Computed values

formula & symmetry & case & functional & remark & result & measured \\
\hline
WMo2TaN4 & P-6m2, No. 187 & - & optB88-vdW & - & density of states within about 0.4 eV of the Fermi level 0.341 states/eV per atom & - \\
YScN2 & - & thin film exposing the (100) face, ~8 Å thick ({110} of the parent cubic lattice) & HSE06 & - & ionization energy 3.19 eV & - \\
BaSeS & Cc, No. 9 & - & PBE & - & lattice constant a 9.545 Å; lattice constant b 4.943 Å; lattice constant c 9.312 Å; density 4.239 g/cm³; mean distance to the nearest neighbour 2.607 Å; β of the conventional cell 117.6 ° & - \\
Ti2Rh5Cu2Al5 & P4mm, No. 99 & - & PBE & doubtful & largest spin moment on one atom 0.310 μB & - \\
Tl2Ga2SeS3 & Pma2 & - & r2SCAN & - & mean electron effective mass 0.35 m_e & - \\
chalcopyrite LiInS2 & I-42d & - & LDA & - & theoretical widest gap near the Fermi level 2.003 eV; theoretical gap between filled and empty levels 2.003 eV & LiInS2 (Pna21): band gap 3.56 eV (298 K) \\
ordered In0.5Al0.5As0.25Sb0.75 & Pm, No. 6 & - & PBEsol & - & theoretical gap between filled and empty levels 0.000 eV & - \\
ordered Sc0.75Al0.125In0.125N & P2, No. 3 & - & PET-OMAD-S (machine-learned potential) & - & formation energy -1.66 eV/atom & - \\
ordered Sn0.5Ge0.5Se0.5Te0.5(11-20) & R3m, No. 160 & 19.1-Å-thick slab & HSE06 & - & electron affinity 4.08 eV & - \\
ordered Ge0.125Si0.875 & P21/m, No. 11 & - & LDA & - & theoretical widest gap near the Fermi level 0.400 eV; theoretical gap between filled and empty levels 0.400 eV & - \\
ZrN & I4/mmm, No. 139 & biaxially strained by -0.75% in the (001) plane & PBE & - & lattice constant a 3.224 Å; lattice constant c 4.609 Å & - \\
HfZrSn2S8 & Pm & sheet, 1 layer & MS2 & doubtful: it includes the strain energy of another functional's geometry & formation energy -1.08 eV/atom & - \\
cubic CoSe2 & - & substitutional Cl on the Se site, x_Cl = 6.25% & PBE & - & density of states within about 0.4 eV of the Fermi level 0.562 states/eV per atom; spin polarisation near the Fermi level 14.70 %; net spin moment of the cell 6.203 μB; largest spin moment on one atom 0.917 μB & - \\
Cs2FI & P4/mbm, No. 127 & - & PBE & - & elastic constant C33 31.19 GPa; elastic constant C44 3.47 GPa & - \\
Sc5InN6 & Cmmm, No. 65 & - & PBE & without LO-TO splitting & highest zone-center phonon frequency 568 cm-1 & - \\
ZrTiSi4 & F222 & - & PBEsol & - & density of states within about 0.2 eV of the Fermi level 0.354 states/eV per atom & - \\
TiGeSi & - & thin film exposing the (010) face, roughly 8 angstroms thick, using the ordered phase's crystallographic axes, outermost germanium atoms replaced by tantalum & MS2 & - & density of states within about 0.2 eV of the Fermi level 0.677 states/eV per atom & - \\
Sn3Ag4In5 & Cm, No. 8 & - & r2SCAN & - & density of states within about 0.4 eV of the Fermi level 0.366 states/eV per atom & - \\
wurtzite BeSe(11-20) & - & 14.6-Å-thick slab & PBE & - & electron affinity 2.83 eV & - \\
LaIrP & I41md & - & PET-OMat-S (machine-learned potential) & - & volume 20.9 Å³/atom & - \\
δ′-NbN & - & neutral native N interstitial, 36 atoms per supercell & r2SCAN & - & largest shift of a host atom 0.640 Å & - \\
ordered Ge0.5Si0.5O2 & Cmmm, No. 65 & substitutional N on the O site (next to 2 Ge and 1 Si), site fraction 1/16 & r2SCAN & doubtful & largest spin moment on one atom 0.604 μB & - \\
BaCaZnN2 & Cmcm, No. 63 & - & PBE & doubtful: the cell and its end members may not have kept one structure & energy of mixing from Ca2ZnN2 and Ba2ZnN2 in the I4/mmm structure 83.58 meV/atom & - \\
Y4CdAs4S & R3m & (11-20) surface, 4.5 Å film & PBE & - & electron affinity 3.98 eV & - \\